Simulation summary

cubic trilithium antimonide was studied in r2SCAN+rVV10, where its formation enthalpy equals -0.72 eV per atom.
Within r2SCANh, Zn7CdCu16Si8S32 (Cm) is found to have a formation enthalpy of -0.72 eV per atom.
Ga2Au2La (P4/nmm) was studied in r²SCAN, where its formation enthalpy equals -0.76 eV per atom.
Ti2CaN3 (Immm) was studied in revTPSS, where its formation enthalpy equals -1.55 eV per atom.
strontium magnesium tetrafluoride (SrMgF4) (Cmc21) was studied in r2SCAN+rVV10, where its formation enthalpy equals -4.06 eV per atom.
BiRhSb (P21/c) was studied in r²SCAN, where its formation enthalpy equals -0.37 eV per atom.
MoAlGe (Fdd2) was studied in r²SCAN, where its formation enthalpy equals -0.26 eV per atom.
Within r²SCAN, Ti2LiN3 (Immm) is found to have a formation enthalpy of -1.61 eV per atom.
NiScSi (Pnma) was studied in r²SCAN, where its formation enthalpy equals -0.91 eV per atom.
ReW8Al7O32 (P1) was studied in r2SCAN+U, where its formation enthalpy equals -2.55 eV per atom.
Within r2SCAN+rVV10, Ni2Ta (I4/mmm) is found to have a formation enthalpy of -0.32 eV per atom.
FeRu (Pm-3m) was studied in r²SCAN, where its formation enthalpy equals 0.05 eV per atom.